Calculated properties

MgVCo2 (Fm-3m, cubic) by r²SCAN -> largest site-resolved magnetic moment 1.34 μ_B, saturation magnetic polarisation Js 0.00 T, magnitude of the spin polarisation of the Fermi-level density of states 0.0 %
K2LiCuTe2 (P-4m2, tetragonal) by r2SCAN+rVV10 -> net spin moment 0.00 μB per atom